{"formula": "NaTa₃Ir₃CuSnGeSb₂", "sg": "R3m", "xc": "HSE06", "theoretical min. direct gap [eV]": 1.24}
{"formula": "Cu₃In₃Se₂S₄", "sg": "P4̄m2", "xc": "HSE06", "theoretical min. direct gap [eV]": 0.95}